Calculated properties

With transition-state theory on ωB97M-V//r2SCAN+rVV10, we obtain for AlCl3 adsorbed on a full inhibitor layer of (dimethylamino)trimethylsilane (bound by SiMe3(NMe2) + H* → SiC3H9* + C2H7N; 0.7 per nm²) on methylated amorphous SiO2 with 2.8 × 10¹⁴ Si-CH3/cm² and 1.4 × 10¹⁴ OH/cm² (SiOCH model) (1.45 nm² supercell) (remark: not checked against measurements; one patch of a glass that a learned potential made; the slab may have a lower form; with estimated vibrations) an Arrhenius Ea for molecular desorption at 250 °C of 1.20 eV, a log10 of the molecular desorption rate constant in s⁻¹ at 150 °C of 3.7, a log10 of the molecular desorption rate constant in s⁻¹ at 250 °C of 6.4 and a log10 of the molecular desorption rate constant in s⁻¹ at 350 °C of 8.3.
With transition-state theory on r2SCAN+rVV10, we obtain for MoCl5 adsorbed on a full inhibitor layer of benzotriazole (bound by benzotriazole + NH2* → C6H4N3* + NH3; 3.4 per nm²), less one molecule per cell, on amorphous Si3N4 with 4.3 NH2 and 4.3 NH per nm² (1.16 nm² cell) (remark: not checked against measurements; one patch of a glass that a learned potential made; the slab has a lower form; with estimated vibrations) an Arrhenius Ea for molecular desorption at 400 °C of 1.20 eV, a lg(A/s⁻¹) for desorption of the undissociated molecule, T = 400 °C of 19.1, a log10 of the molecular desorption rate constant in s⁻¹ at 250 °C of 7.5, a log10 of the molecular desorption rate constant in s⁻¹ at 400 °C of 10.1 and a log10 of the molecular desorption rate constant in s⁻¹ at 550 °C of 11.7.